DFT results

* AgAuTeS3 (P21/c), element: S, hole: whole: r2SCAN, with a whole hole S K-edge energy at the first inflection point (full core hole) 2470.0 eV, photon energy of the first S K-edge NEXAFS peak (FCH) 2470.6 eV, cross-section σ at the first sulfur K-edge NEXAFS peak with a full 1s hole 0.170 Mb, S K-edge XAS energy at maximum intensity, E_max (FCH) 2470.6 eV
* KBa4O5 (Immm): r2SCAN+rVV10 K0 63 GPa
* SrGa2B2O7 (Cmcm), (001) surface: r2SCAN surface energy 1.1 J/m2
* (33-2) Fe8Ni surface (C2/m): r2SCAN WF 4.1 eV